Calculated properties

When a SnS-type SiGeSeTe monolayer with Si and Se on top and Ge and Te on the bottom (homogeneous polarization reversal with the lattice held fixed) is calculated with DFT-PBEsol (remark: not checked against measurements; the gap closes away from the polar form, so it's sensitive to the k-mesh), the activation barrier for polarization switching is 78.62 meV per 4-atom cell.